formula & system & theory & remark & result \\
\hline
amorphous In-Ga oxide (In:Ga = 1:5) & Ga atom (bonded to 5 O; 3.46 Å from the defect) at interstitial H (charge -1; as H on metal; nearest metals Ga at 1.5 Å, Ga at 2.7 Å, Ga at 2.8 Å, Ga at 2.9 Å and Ga at 3.1 Å) & LAK on r²SCAN geometries & such values missed their lab check; a learned potential made the glass; usually not the lowest form at this charge & gallium-71 quadrupolar coupling C_Q -18.6 MHz \\
amorphous In-Ga-Zn-O (In:Ga:Zn = 3:2:1) & Ga atom (bonded to 4 O; 3.97 Å from the defect) at an O vacancy (charge +2; the missing O was bonded to 3 In and 1 Zn; nearest metals In at 2.3 Å, In at 2.3 Å, Zn at 2.5 Å, In at 2.5 Å and Ga at 3.4 Å) & LAK on r²SCAN geometries & such values missed their lab check; a learned potential made the glass; includes a lasting rearrangement of the glass & gallium-71 quadrupolar coupling C_Q 17.8 MHz \\
amorphous Ga-Zn mixed oxide with a molar Ga-to-Zn ratio of 1:2 & Ga atom (bonded to 4 O; 2.46 Å from the defect) at an O vacancy holding two H (charge +2; as one H on metal and a hydroxyl; the missing O was bonded to 2 Ga and 1 Zn; nearest metals Ga at 1.9 Å, Ga at 1.9 Å, Ga at 2.9 Å, Zn at 3.0 Å and Zn at 3.3 Å) & r²SCAN & such values missed their lab check; a learned potential made the glass & gallium-71 quadrupolar coupling C_Q -12.2 MHz; quadrupolar asymmetry 0.78 \\
amorphous Ga-Zn mixed oxide with a molar Ga-to-Zn ratio of 1:5 & Ga atom (bonded to 4 O; 2.23 Å from the defect) at interstitial H (charge -1; as a hydroxyl; nearest metals Ga at 2.2 Å, Ga at 2.5 Å, Zn at 2.6 Å, Zn at 2.6 Å and Zn at 2.9 Å) & r²SCAN & such values missed their lab check; a learned potential made the glass; it may ionize in a larger cell; metals trap two of the electrons, and in HSE06 such forms are almost never as stable as charge +1 & gallium-71 quadrupolar coupling C_Q -12.5 MHz; quadrupolar asymmetry 0.48 \\
amorphous Ga-Zn mixed oxide with a molar Ga-to-Zn ratio of 5:1 & Ga atom (bonded to 4 O; 3.97 Å from the defect) (the lower in coupling of 2 such) at an O vacancy (charge 0; the missing O was bonded to 3 Ga and 1 Zn; nearest metals Ga at 1.6 Å, Ga at 1.8 Å, Ga at 2.1 Å, Zn at 2.7 Å and Ga at 3.5 Å) & r²SCAN & such values missed their lab check; a learned potential made the glass & gallium-71 quadrupolar coupling C_Q 21.3 MHz; quadrupolar asymmetry 0.71 \\
amorphous In-Ga mixed oxide with a molar In-to-Ga ratio of 2:1 & Ga atom (bonded to 5 O at 1.87 to 2.13 Å), undefected host, quenched structure no. 6 & r²SCAN & such values missed their lab check; a learned potential made the glass; the sign means little, as η is near 1 & gallium-71 quadrupolar coupling C_Q -18.3 MHz; quadrupolar asymmetry 0.91 \\
am-Ga$_{2}$O$_{3}$ & Ga atom (bonded to 5 O; 3.03 Å from the defect) at interstitial H (charge -1; as a hydroxyl; nearest metals Ga at 2.4 Å, Ga at 2.6 Å, Ga at 3.0 Å, Ga at 3.4 Å and Ga at 3.4 Å) & LAK on r²SCAN geometries & such values missed their lab check; a learned potential made the glass; metals trap two of the electrons; includes a lasting rearrangement of the glass & gallium-71 quadrupolar coupling C_Q -17.1 MHz \\
amorphous In-Ga mixed oxide with a molar In-to-Ga ratio of 3:1 & Ga atom (bonded to 5 O; to 4 O without the defect; 3.78 Å from the defect) at an O vacancy holding one H (charge +1; as H on metal; the missing O was bonded to 3 In and 1 Ga; nearest metals In at 2.0 Å, In at 2.4 Å, Ga at 2.5 Å, In at 2.6 Å and In at 2.8 Å) & HSE06 on r²SCAN geometries & such values missed their lab check; a learned potential made the glass; includes a lasting rearrangement of the glass & gallium-71 quadrupolar coupling C_Q 21.5 MHz \\